GGA-PBEsol run on tetragonal ZrCo2Si2 [I4/mmm], In_Co, 1 of 10 replaced finished: density of states within about 0.4 eV of the Fermi level = 0.613 states/eV per atom
r2SCAN+SOC run on orthorhombic Hg2Cd2SeTe3 [Pmm2], Bi_Te (site 1 of 2), 1 of 12 replaced (remark: doubtful: it includes the strain energy of another functional's geometry) finished: substitution energy = 1.54 eV
HSE12s run on BaZn3Ga [I4mm], (100) surface, 6.7 Å film finished: work function = 3.19 eV
GGA-PBEsol run on thortveitite-type In2Ge2O7 [C2/m], Re substituting for In, 1 in 6 (remark: doubtful: the moment doesn't fit the electron count, so bands are partly filled on this k-mesh) finished: net spin moment of the cell = 2.704 μB, largest spin moment on one atom = 1.453 μB
HSE run on CaAgBi [Cmc21], Pt substituting for Ag, 1 in 8 (remark: doubtful: it includes the strain energy of another functional's geometry) finished: substitution energy = -0.47 eV
HSE run on (001)-oriented cubic Bi5Se8 surface [F-43m], film thickness 6.0 Å finished: computed band gap = 0.00 eV
GGA-PBEsol run on (110)-oriented tetragonal AlFe3Si2 surface [P4/mmm], film thickness 5.8 Å finished: surface energy = 2.44 J/m²
HLE16 run on tetragonal HgCd2SnSe4 [I-4] (remark: doubtful) finished: electron effective mass = 0.51 electron masses
r²SCAN run on (10-10)-oriented trigonal Sn2CuCo surface [P-3m1], film thickness 6.9 Å finished: computed band gap = 0.00 eV
HSEsol run on monoclinic Al4La3Ge2 [C2/m], Bi_Ge, 1 of 6 replaced finished: density of states within about 0.4 eV of the Fermi level = 0.254 states/eV per atom
GGA-PBEsol run on (100)-oriented tetragonal Sc5Sb4S surface [I4/mmm], film thickness 8.1 Å finished: work function = 4.02 eV
PBEsol+DMFT run on triclinic Ni2Co2Fe [P-1] finished: largest lasting moment of a d shell in the paramagnet = 1.829 μB, largest instantaneous moment of a d shell = 2.391 μB